crystal; space group; case; method; remark; result
4H-SiC; P63mc; interstitial Ta, 4H polytype, charge +1, atom: C with 3 Si at 1.81 to 1.90 Å and 1 Ta at 2.12 Å, 2.1 Å from the defect; HSE06 ΔSCF on r2SCAN geometries; such values missed their lab check; "core-level C 1s binding-energy shift (relative to the same site in the perfect crystal) -0.03 eV; core-level C 1s binding-energy shift (relative to the mean over C's sites in the perfect crystal) -0.05 eV"
amorphous Si3N4 surface with 4.3 F atoms and 4.3 NH groups per nm²; -; full inhibitor layer of butanethiol (bound by BuSH → C4H9S* + H*, opening a bond of the surface), 1.16 nm² cell, 1.7 molecules per nm²; r2SCAN+rVV10; "one patch of a glass that a learned potential made; sensitive to the site; the slab has a lower form; this layer may not form"; "mean length of the S-Si bonds to the surface 2.11 Å; mean Bader charge of a molecule's largest adsorbed fragment -0.69 e; change in the cell's dipole moment from the uninhibited surface (positive if its positive end points outward) 0.40 e Å"
InAs (F-43m) at a substitutional Ge doping level of 5.6×10²⁰ cm⁻³ (In-site dopant fraction x = 3.12%); -; periodic array of neutral dopants, at the undoped r2SCAN+rVV10 lattice, no spin-orbit coupling; HSE06 on r2SCAN geometries; not checked against measurements; "shift on doping of the lowest level into which the conduction band edge splits -0.198 eV; spectral weight of the lowest level into which the conduction band edge splits 89 %; shift on doping of the second-lowest level into which the conduction band edge splits 0.795 eV; spectral weight of the second-lowest level into which the conduction band edge splits 8 %"
amorphous Al2O3 with 7.2 OH per nm²; -; "reaction MoO2Br2 → MoO2Br* + Br* at a full inhibitor layer of bis(dimethylamino)dimethylsilane (bound by SiMe2(NMe2)2 + H* → SiC4H12N* + C2H7N; 1.8 per nm²), less one molecule per cell,, 1.11 nm² cell, gas at 10 Pa"; transition-state theory on rev-vdW-DF2//r2SCAN+rVV10; "not checked against measurements; one patch of a glass that a learned potential made; the slab has a lower form; with estimated vibrations"; log10 of the rate constant of the reaction from the adsorbed state in s⁻¹ (400 °C) 3.0
amorphous InGaZnO4; -; "O atom (bonded to 1 In, 1 Ga and 1 Zn; 2.46 Å from the defect) at interstitial H (charge -1; as H on metal; nearest metals Ga at 1.5 Å, Zn at 2.3 Å, Ga at 2.5 Å, Ga at 2.9 Å and Zn at 3.0 Å)"; r²SCAN; "not checked against measurements; a learned potential made the glass; the structure isn't a minimum in HSE06; usually not the lowest form at this charge; without the cell's charged background, about 0.2 eV higher per unit of positive charge; with the core hole its sign may differ"; "initial-state O 1s binding-energy shift (relative to its element's mean in the defect-free film) 0.05 eV; initial-state O 1s binding-energy shift (relative to the same atom without the defect) 0.14 eV"
a Si dangling bond (backed by three N) near the interface of Si3N4 on the polar faces of GaN; -; 1.0 Å into the amorphous Si3N4 from interface 2, the N face, (000-1), of GaN against Si3N4; r²SCAN; "one site in one model; shallow levels aren't counted"; stable charge across the gap of GaN 1 e
tBuNH2 adsorbed on amorphous SiO2 with 4.1 OH per nm²; -; coverage 0.69 per nm², intact; r2SCAN+rVV10; "one small patch, and a learned potential made the glass; the surface is metastable, as it has a lower form; at best metastable, as a reacted form is lower in r2SCAN+rVV10"; "net Bader charge on the adsorbate 0.14 e; vacuum level shift on adsorption -0.07 eV"
a 4-layer stack of InSe in AbbA BccB AbbA BccB stacking; -; sites lettered from the bottom, anions in capitals, doped by two symmetric gates, carriers at 300 K, atoms held fixed; rev-vdW-DF2; "not checked against measurements; rough if the carriers fill a light pocket"; "Fermi level minus the valence band maximum with 3×10¹³ holes per cm² 7 meV; Fermi level minus the valence band maximum with 1×10¹³ holes per cm² 45 meV; Fermi level minus the valence band maximum with 0.3×10¹³ holes per cm² 78 meV; Fermi level minus the conduction band minimum with 0.3×10¹³ electrons per cm² 71 meV; Fermi level minus the conduction band minimum with 1×10¹³ electrons per cm² 152 meV; Fermi level minus the conduction band minimum with 3×10¹³ electrons per cm² 404 meV"
single Co atom adsorbed on clean TiN(111) with Ti as the outermost layer; -; -; transition-state theory on r2SCAN+rVV10 with rev-vdW-DF2's prefactor; "this method missed its lab check on barriers; functionals disagree on its spin; the slab's magnetism may be an artefact; only a scale, as the barrier is under 3 kT"; "rate per path of hopping in the easiest direction (250 °C) 1.5e+11 s⁻¹; rate per path of hopping in the easiest direction (400 °C) 2.7e+11 s⁻¹"
amorphous In-Ga-Zn oxide (In:Ga:Zn = 3:2:1); -; "O atom (bonded to 1 In and 2 Ga; 3.62 Å from the defect) at an O vacancy holding two H (charge +2; as one H on metal and a hydroxyl; the missing O was bonded to 2 In and 1 Zn; nearest metals In at 1.9 Å, Zn at 2.3 Å, In at 2.6 Å, Ga at 2.9 Å and Ga at 3.3 Å)"; r²SCAN; "such values missed their lab check; a learned potential made the glass"; "quadrupole coupling C_Q of ¹⁷O 5.49 MHz; field-gradient asymmetry η 0.21"
a-Ta2O5 (4.7 OH/nm²); -; "reaction O-H* + Ru(EtCp)2 → O-Ru(EtCp)* + EtCpH (Ru(EtCp)2 = bis(ethylcyclopentadienyl)ruthenium) at a full inhibitor layer of acetic acid (bound by AcOH + OH* → C2H3O2* + H2O; 3.9 per nm²), less one molecule per cell,, 1.27 nm² cell, gas at 10 Pa"; transition-state theory on ωB97M-V//r2SCAN+rVV10; "not checked against measurements; no saddle was found; one patch of a glass that a learned potential made; the products lie above the transition state; the slab has a lower form; with estimated vibrations"; log10 of the reaction probability per collision (250 °C) -13.0
La-doped, O-deficient anatase TiO2 (2 La_Ti + 1 V_O in 16 f.u.); -; lowest arrangement found, stress-free, space group P1, the ideal anatase cell's axes a ≤ b; r2SCAN+rVV10; "not checked against measurements; the anatase cell is partly reconstructed; an anion lies between two sites, so this means little; functionals give different space groups; the cell is polar, so this may be a frozen ferroelectric's response; includes local shifts around the defects"; ionic polarization from formal charges 16.1 μC/cm²
H2(ads) on Mo(110) precovered with cyclopentadienyl (Cp) groups at 1.7 per nm²; -; 1.75 nm² cell; r2SCAN+rVV10//rev-vdW-DF2; the same calculation in rev-vdW-DF2 missed its lab check on clean surfaces; adsorption energy (negative if bound) -0.50 eV
calcium-doped TiO2 anatase with interstitial hydrogen (1 Ca in place of Ti and 2 H_int in 16 formula units); -; lowest arrangement found, stress-free, space group C2, the ideal anatase cell's axes a ≤ b; LDA; not checked against measurements; "lattice constant a 3.752 Å; lattice constant b 3.752 Å; lattice constant c 9.693 Å; volume per formula unit 34.11 Å³; largest deviation of a cell angle from 90° 0.3 degrees"
wurtzite AlN with Gd on 16.7% of the cation sites; -; stress-free, one quasi-random Al40Gd8N48 cell; LDA; the same calculation in r2SCAN+rVV10 missed its lab check; "optical permittivity perpendicular to c 5.21; optical permittivity along c 5.35"
Si; -; tellurium-vacancy complex, charge -1, spin 1/2, about Cs symmetry, nucleus: Si with 4 Si at 2.36 Å, 4.0 Å from the atom with the most spin, mean of 2 alike; HSE06; the isotropic part lacks core polarization; "isotropic ²⁹Si hyperfine coupling a -11.1 MHz; axial ²⁹Si hyperfine coupling b (A∥ = a + 2b) -1.91 MHz"